DFT results

ZnHfMoO6 [P-1, #2] by r²SCAN -> computed band gap 1.97 eV
R-MnO2 by r²SCAN+U -> computed band gap 1.85 eV; vs lab value: MnO2 (β): band gap = 0.26 eV (thermal gap from intrinsic conduction, intrinsic conductivity vs temperature)
Sr4CaFe5O15 [P4/m, #83] by r²SCAN -> computed band gap 0.00 eV
TeO [P21, #4] by r²SCAN+rVV10 -> computed band gap 0.77 eV
K2SiC23N(PF6)F6 [Pm, #6] by HSE -> computed band gap 0.34 eV
MnPdCl6 [R-3] by HSE -> computed band gap 1.89 eV
BaCu3SbO5 [Immm, #71] by r²SCAN -> computed band gap 1.43 eV
Cu2AuSn [Pmmn, #59] by r²SCAN -> computed band gap 0.00 eV
MgMn2Rh2P4 [P21/m] by r²SCAN+rVV10 -> computed band gap 0.00 eV
BaCoZnAs2 [I-4m2, #119] by r²SCAN -> computed band gap 0.00 eV
Co2InAlO6 [C2, #5] by r²SCAN+U -> computed band gap 2.88 eV
TiTaC [P21/m, #11] by r²SCAN -> computed band gap 0.00 eV